Simulation summary

Compound; Symmetry; Functional; Poisson's ratio (Voigt–Reuss–Hill average)
cubic Y2NiZn; Fm-3m, cubic; HSE06; 0.302
cubic VCrIrSi; F-43m, cubic; PBEsol; 0.352